DFT results

## CuAu3S2 (P-1)
r²SCAN results
net moment: 0.00 μB per atom

## ReRuP (Pnma)
r²SCAN results
volume: 13.2 Å³ per atom

## Th2NiC2 (I4/mmm)
r²SCAN results
bulk modulus: 138 GPa

## MnCo (Pm-3m)
GGA-PBE results
largest atomic moment: 2.77 μB
magnetisation: 2.02 T
size of the spin polarisation at Fermi level: 83 %
lead of parallel spins over the best other order: 128 meV per magnetic atom